Simulation summary

| crystal | space group | system | theory | remark | result |
|---|---|---|---|---|---|
| CsAuF4 | C2/m, monoclinic | Pt replacing Au (site 2 of 2), sublattice concentration 1/4 | DFT-LDA | - | net magnetic moment of the simulation cell (spin only) 1 μ_B; highest spin moment of any atom 0.646 μ_B |
| thortveitite-type Lu2Si2O7 | - | Ba replacing Lu, sublattice concentration 1/6 | MS0 | - | net magnetic moment of the simulation cell (spin only) 1 μ_B; highest spin moment of any atom 0.189 μ_B |
| Mg2SiO4 | P-3m1, trigonal | Fe replacing Si, sublattice concentration 1/6 | DFT (PBEsol) | - | net magnetic moment of the simulation cell (spin only) 4 μ_B; highest spin moment of any atom 2.843 μ_B |
| InGaAlSb3 | P3m1, trigonal | neutral In vacancy (site 2 of 2), calculated in a cell of 36 atoms | r2SCAN meta-GGA | doubtful: the moment doesn't fit the electron count, so bands are partly filled on this k-mesh | net magnetic moment of the simulation cell (spin only) 0.777 μ_B; highest spin moment of any atom 0.151 μ_B |
| CaZnSbH | R3m, rhombohedral | Sn replacing Sb, sublattice concentration 1/8 | r2SCAN meta-GGA | doubtful: the moment doesn't fit the electron count, so bands are partly filled on this k-mesh | net magnetic moment of the simulation cell (spin only) 0.555 μ_B; highest spin moment of any atom 0.109 μ_B |
| Ag2TlBiCl6 | R3, rhombohedral | neutral Ag vacancy (site 2 of 2), calculated in a cell of 30 atoms | r2SCAN meta-GGA | doubtful | net magnetic moment of the simulation cell (spin only) 0.391 μ_B; highest spin moment of any atom 0.090 μ_B |
| Bi2Sb2Se3Te3 | - | neutral Sb-on-Te antisite (3-fold site) in a sheet, 20-atom cell | HISS | - | net magnetic moment of the simulation cell (spin only) 1 μ_B; highest spin moment of any atom 0.225 μ_B |
| wolframite-type ScNbO4 | - | Hf replacing Sc, sublattice concentration 1/4 | EV93 | - | net magnetic moment of the simulation cell (spin only) 0.998 μ_B; highest spin moment of any atom 0.583 μ_B |
| BeCN2 | I-42d, tetragonal | Sb replacing Be, sublattice concentration 1/12 | r2SCAN meta-GGA | - | net magnetic moment of the simulation cell (spin only) 1 μ_B; highest spin moment of any atom 0.288 μ_B |
| α-PbO2 | Pbcn, orthorhombic | Co replacing Pb, sublattice concentration 1/8 | r2SCAN+rVV10 | - | net magnetic moment of the simulation cell (spin only) 4.969 μ_B; highest spin moment of any atom 3.126 μ_B |
| β-cristobalite SiO2 | I-42d | Ir substituting for Si, 12.5% Ir | Hartree-Fock | - | net magnetic moment of the simulation cell (spin only) 1 μ_B; highest spin moment of any atom 0.602 μ_B |
| HCoO2 | R-3m, rhombohedral | neutral H vacancy, calculated in a cell of 64 atoms | HSE06 hybrid DFT | - | net magnetic moment of the simulation cell (spin only) 1 μ_B |